Simulation summary

formula & space group & theory & result \\
\hline
monoclinic TiSnF$_{6}$ & C2/c & r²SCAN & electron effective mass 25.00 m₀ \\
monoclinic dipotassium tetrathionate & Cc & r²SCAN & average Bader volume of K 20.4 Å³; average Bader volume of S 16.0 Å³; average Bader volume of O 18.2 Å³ \\
tetragonal calcium dioxide & I4/mmm & r²SCAN & Bader partial charge averaged over Ca sites 1.61 e; Bader partial charge averaged over O sites -0.81 e \\
cubic Cu$_{3}$WSe$_{4}$ & P$\bar{4}$3m & r²SCAN & CIELAB lightness 64; color coordinate a* 0.00; CIELAB b* -6; C* (CIELAB color) 6 \\
Hf$_{2}$AlN MAX phase & - & r²SCAN & Bader partial charge averaged over Hf sites 1.43 e; Bader partial charge averaged over Al sites -0.88 e; Bader partial charge averaged over N sites -1.97 e \\
cubic Zn$_{8}$TeSe$_{7}$ & F$\bar{4}$3m & r²SCAN & Bader partial charge averaged over Zn sites 0.80 e; Bader partial charge averaged over Te sites -0.60 e; Bader partial charge averaged over Se sites -0.83 e \\
rhombohedral Ca$_{2}$Rh$_{3}$Si & R$\bar{3}$m & r²SCAN & average Bader volume of Ca 12.4 Å³; average Bader volume of Rh 20.8 Å³; average Bader volume of Si 15.2 Å³ \\
cubic K$_{2}$PaOsO$_{6}$ & Fm$\bar{3}$m & r2SCAN shifted to the HSE06 gap & n$_{∞}$ 2.32; electronic dielectric constant 5.38; refractive index at a wavelength of 589 nm 2.58; threshold energy for direct absorption of 1 per micrometer 2.64 eV; calculated absorption onset energy minus bandgap 0.99 eV; threshold energy for direct absorption of 10 per micrometer 2.70 eV \\
cubic Ag$_{2}$Ta$_{2}$O$_{7}$ & Fd$\bar{3}$m & r²SCAN & calculated energy gap for the semiconducting spin direction 3.32 eV \\
Tutton's salt Cs$_{2}$Mg(SO$_{4}$)$_{2}$·6H$_{2}$O & - & r²SCAN & pressure coefficient of the band gap dE_g/dP 182 meV/GPa; calculated band-gap deformation potential dE_g/d ln V -4.74 eV; calculated derivative of the smallest direct gap with respect to ln V -4.71 eV; hydrostatic bulk modulus 26.1 GPa \\
orthorhombic CuZrSnS$_{4}$ & Imma & r²SCAN & ε′(633 nm) 5.9; optical dielectric constant (imaginary part, 633 nm) 6.7 \\
ZnAl2S4 & Fd-3m & r²SCAN & elastic modulus c$_{11}$ 135 GPa; elastic modulus c$_{12}$ 74.7 GPa; elastic modulus c$_{44}$ 72.1 GPa \\
triclinic C$_{13}$H$_{13}$BrF$_{3}$NO$_{5}$ & P$\bar{1}$ & r2SCAN+rVV10 & closest C–Br contact distance 1.90 Å \\
monoclinic CeIBr$_{3}$ & C2/m & r2SCAN+rVV10 & ΔH$_{f}$ -1.62 eV per atom \\
orthorhombic CsPbNpCl$_{6}$ & Imma & r2SCAN+U & net magnetic moment μ 0.00 μ_B/atom \\
tetragonal MgCo$_{2}$IrC & P4/mmm & r²SCAN & ΔH$_{f}$ -0.05 eV per atom \\
monoclinic Lu$_{2}$GeO$_{5}$ & C2/c & r²SCAN & incompressibility 88 GPa \\
rhombohedral Na$_{2}$LiMoCl$_{6}$ & R3 & r2SCAN+U & calculated E$_{gap}$ 3.62 eV \\
monoclinic Na$_{2}$Mn$_{2}$S$_{3}$ & C2/c & r²SCAN & hole band mass in a direction inclined at 9° to [001] 1.9 m₀; hole effective mass m$_{h}$* at 9° from the (100) normal 5.7 m₀; hole effective mass along [010] 10 m₀ \\
Sc6Ru5Pt & Immm & r²SCAN & ε′(633 nm) 2.9; optical dielectric constant (imaginary part, 633 nm) 13 \\
Cs2LiWF6 & Pmmn & r2SCAN+U & energy separation between the spin-up and spin-down valence band maxima 3.66 eV; CBM offset between the two spin channels 0.47 eV \\
monoclinic Sr$_{2}$InSn$_{3}$ & Cm & r²SCAN & average volume per atom 31.0 Å³/atom \\
Mn3Fe2Sb(PO4)6 & P1 & r2SCAN+U & shear elastic modulus 41.4 GPa; tensile modulus 112 GPa; Poisson's ratio σ 0.35; theoretical density 3.62 g/cm³; hydrostatic bulk modulus 116 GPa; Ranganathan–Ostoja-Starzewski anisotropy index 1.3 \\
tetragonal ScHf$_{2}$Pt$_{2}$ & P4/mbm & r²SCAN & worst-axis ρ$_{0λ}$ 18.8 ×10⁻¹⁶ Ω m² \\